Calculated properties

excess bromine atom in a-Ta2N, model-averaged, top saddle of the lowest-energy percolating diffusion path | DFT (r2SCAN) (remark: a learned potential made the glass) | closest host-atom distance from Br: 2.47 Å | Br coordination number: 7.3